Calculated properties

Ga$_{3}$CuPd$_{4}$Sr$_{2}$ (P-4m2) / DFT-r2SCAN / electric field gradient V$_{zz}$ at Sr -0.72 ×10²¹ V/m² / η$_{Q}$(Sr) 0.12 / magnitude of the Sr quadrupole coupling constant 5.28 MHz / highest Sr NQR frequency 0.880 MHz / electric field gradient V$_{zz}$ at Cu 1.46 ×10²¹ V/m² / η$_{Q}$(Cu) 0.00
Tl2PbCrCl6 (P-1) / r2SCAN+U+rVV10 / mean atoms-in-molecules (AIM) charge on Tl 0.78 e / mean atoms-in-molecules (AIM) charge on Pb 1.33 e / mean atoms-in-molecules (AIM) charge on Cr 1.40 e / mean atoms-in-molecules (AIM) charge on Cl -0.71 e
Mo$_{2}$P$_{3}$ (P-6m2) / DFT-r2SCAN (remark: metallic, and in good metals electrons carry most of the heat) / electronic thermal conductivity from the Wiedemann–Franz law at room temperature 30 W/(m K) / B/G 1.73 / P-wave velocity V$_{P}$ 7.25 km s⁻¹ / shear wave velocity 4.14 km s⁻¹ / average speed of sound 4.60 km s⁻¹ / Debye temp. 548 K / theoretical minimum κ$_{L}$ 1.4 W/(m K)
TlAgCo2Cl6 (C2/c) / r2SCAN+U+rVV10 / magnitude of the Co spin magnetic moment with spin-orbit coupling 2.56 μB